Simulation summary

GeSi2Sn2 (R3m), (0001) in-plane biaxial strain of +2%, no out-of-plane cell relaxation | LAK | calculated band gap 0.00 eV
AsGa7P6 (R3m), +4.5% shear deformation between [0001] and [1-100] | PBE | mean electron effective mass 0.18 m_e
FeO6Sr2Ti (Fm-3m), fixed Sr2HfFeO6 cell | LDA | net magnetic moment 0.35 μB/atom
AlN8ScY6 (C2/m), -1% (001) biaxial strain | PBEsol | lattice constant a 21.62 Å | lattice constant b 3.307 Å | lattice constant c 5.851 Å | density 5.723 g/cm³ | mean distance to the nearest neighbour 2.319 Å | shortest distance from N to its first shell of neighbours 2.202 Å
Co3PtSi4 (R3) | PET-OMat-S (machine-learned potential) | volume 11.8 Å³/atom
NiPtSi (F-43m) | LDA (remark: doubtful: the cell is unstable against strain in DFT) | elastic constant C11 217.1 GPa | elastic constant C12 203.1 GPa | elastic constant C44 -29.96 GPa
Si4Ti3Zr (Pmm2) | PBE (remark: doubtful: it includes the strain energy of another functional's geometry) | formation energy -0.52 eV/atom
O8Ti3Zr (P2/m), -3% (100) biaxial strain | GFN1-xTB (tight binding) | volume 9.6 Å³/atom
Nb2SnO6 (P-3m1) | r2SCAN (remark: doubtful) | mean electron effective mass 1.36 m_e
WSiC2 (P3m1), -3.6% biaxial strain in the (0001) plane | PBEsol+SOC | density of states at the Fermi level 0.288 states/eV per atom | mean Fermi velocity 4.555 10⁵ m/s
Pb5Se3Te2 (C2/m), +1% (001) biaxial strain | GFN1-xTB (tight binding) | energy relative to the unstrained cell 2.357 meV/atom | mean in-plane stress, positive in tension 1.369 GPa
Fe7Co4Ni3 (P4mm), +1.5% shear strain between [110] and [001] | PBEsol | mean distance to the nearest neighbour 2.405 Å | shortest distance from Ni to its first shell of neighbours 2.390 Å | longest distance from Ni to its first shell of neighbours 2.862 Å
aluminum (Fm-3m) | PBE | bulk modulus 79 GPa; vs observed: bulk modulus 70 GPa
AlGaP2 (Pmc2_1) | LDA | volume 19.8 Å³/atom
CuH2NaS2 (Pccm) | PET-OMat-S (machine-learned potential) (remark: without LO-TO splitting) | highest zone-center phonon frequency 2489 cm-1
GaInSe2 (R3m), under uniaxial strain of +3.6% in the [11-20] direction | rev-vdW-DF2 (remark: doubtful: the gap is so narrow that the bands may be crossed or inverted) | calculated band gap 0.06 eV